Calculated properties

Compound, Symmetry, System, Functional, Remark, Result
CdZn3Te4, No. 160, "(11-20) surface plane, 8.7 Å film", HSE06, -, calculated electronic band gap 2.51 eV
ZrIr2, No. 141, -, HSE06, -, electronic density of states near the Fermi level (within about 0.4 eV) 0.451 states/eV per atom
Au5Ag6Sn, No. 71, "(001) surface plane, 18.4 Å film", r2SCAN, -, electron work function 4.50 eV
TaSi2C3, No. 36, "(110) surface plane, 14.7 Å film", HSE06, -, calculated electronic band gap 0.00 eV
TaP, No. 109, "Mn-for-Ta substitution (Mn_Ta), 1 in 18", r2SCAN, "doubtful: the moment doesn't fit the electron count, so bands are partly filled on this k-mesh", net spin magnetic moment per cell 2.683 Bohr magnetons; largest atomic spin magnetic moment 3.396 Bohr magnetons
Mg7In2, P-31m, "(11-20) surface, 5.5 Å film", r2SCAN, "doubtful: the cells may differ in a second way, such as a distortion that only some of them made, so their differences needn't come from the stated change", electronic density of states near the Fermi level (within about 0.2 eV) 0.359 states/eV per atom
Rb2GeBr2I2, No. 139, "(001) surface plane, 9.1 Å film", TM, -, IP 4.69 eV
Sb2SeTe2, No. 2, "As-for-Se substitution (As_Se) (3-fold site), 1 in 6", HSE06+D3(BJ), -, calculated energy of the lowest unoccupied state relative to the highest occupied state 0.000 eV
ScAlGe, -, "(100) film, about 8 Å thick (on the ordered crystal's own axes)", SCAN+rVV10, -, electron work function 3.34 eV
LuYO4, -, "thin (010)-oriented layer, about 7 Å thick (on the ordered crystal's own axes), with La for the outermost Lu", LDA, -, electron affinity 1.43 eV
Na2TlAs, P21/m, "(010) surface, 6.8 Å film", PBEsol, -, IP 3.62 eV
NbW2Mo4, No. 69, "(100) surface plane, 7.9 Å film", r2SCAN, -, electronic density of states near the Fermi level (within about 0.2 eV) 0.855 states/eV per atom
ZrTiFe2, No. 123, -, r2SCAN+SOC, "doubtful: the average over energy may be far from the value at the Fermi level itself, and can even change the other way", electronic density of states near the Fermi level (within about 0.4 eV) 0.469 states/eV per atom
Ba2Pd3As3, No. 71, "neutral vacant As site (Vac_As) (3-fold site), 32-atom cell", r2SCAN, -, average outward relaxation of the first-neighbor shell around the defect 0.237 Å; maximum atomic displacement in the host lattice 0.367 Å
KNa2CrO4, I-42m, "(100) surface, 8.6 Å film", HSE06, -, largest atomic spin magnetic moment 0.851 Bohr magnetons
Hf4InSn, P4/mcc, -, SOGGA11, -, electronic density of states near the Fermi level (within about 0.4 eV) 0.736 states/eV per atom
YZn3, -, "thin (001)-oriented layer, about 10 Å thick, with Li for the outermost Zn", optB88-vdW, -, electronic density of states near the Fermi level (within about 0.2 eV) 0.628 states/eV per atom
Au6Cu5, No. 71, "Cd-for-Au substitution (Cd_Au) (next to 5 Au and 6 Cu), 1 in 18", PBEsol, -, electronic density of states near the Fermi level (within about 0.4 eV) 0.292 states/eV per atom
Rb2ZrBr6, No. 225, "(111) surface plane, 12.3 Å film", r2SCAN+rVV10, -, IP 6.60 eV
InSnTe, No. 166, -, r2SCAN+D3(BJ), -, unit-cell parameter a 4.457 Å; lattice parameter c 37.66 Å; calculated density 5.553 g cm⁻³; average nearest-neighbour interatomic distance 2.814 Å; average interlayer distance d 12.55 Å
HfTiPt9In, No. 139, -, OFR2, doubtful: it includes the strain energy of another functional's geometry, ΔH_mix relative to Ti2Pt9In (P4/mmm) and Hf2Pt9In (P4/mmm) 5.680 meV/atom
Sc2Ti2Sn2N, No. 139, "(001) surface plane, 22.1 Å film", r2SCAN+rVV10, -, electron work function 3.64 eV
Ti2Ge, No. 129, "neutral H at an interstitial site (H_i), 24-atom cell, Ti-rich", r2SCAN, -, E_f -0.67 eV
Ni5Cu4, No. 139, -, PBEsol, -, bulk modulus B 201 GPa